Computed values

[r2SCAN] Cd₂AlTaO₆ (No. 14): electric field gradient Vzz at Cd = -5.93 ×10²¹ V/m², asymmetry parameter η of the Cd EFG tensor = 0.35, electric field gradient Vzz at Al = 0.22 ×10²¹ V/m², asymmetry parameter η of the Al EFG tensor = 0.31, unsigned quadrupole coupling constant (QCC) of Al = 0.795 MHz, highest Al NQR frequency = 0.234 MHz
[r2SCAN+rVV10] NpOCl₃ (No. 136): electric field gradient Vzz at O = 4.23 ×10²¹ V/m², asymmetry parameter η of the O EFG tensor = 0.05, unsigned quadrupole coupling constant (QCC) of O = 2.62 MHz, highest O NQR frequency = 0.785 MHz